Computed values

r2SCAN on HSE06 geometries predicts that the (Ta_Zr–C_O) defect complex in monoclinic ZrO2 [No. 14] (0 charge state, spin-1/2, at the O site with 4 Zr neighbors at an average distance of 2.21 Å, near-C1 symmetry) (remark: this charge is never the stable one) has a summed spin population Σρ(C) of 0.68 electrons, a summed spin population Σρ(O) of 0.21 electrons, a summed spin population Σρ(Ta) of -0.01 electrons and a summed spin population Σρ(Zr) of 0.12 electrons.
hybrid DFT (HSE06) gives the (P_Si–P_C) defect complex in 4H-SiC [No. 186] (4H phase, S = 1/2 center at the C h site and Si k site, net charge +1 e, local symmetry close to Cs) (remark: this charge is never the stable one) a summed spin population Σρ(C) of 0.26 electrons, a summed spin population Σρ(P) of 0.35 electrons and a summed spin population Σρ(Si) of 0.39 electrons.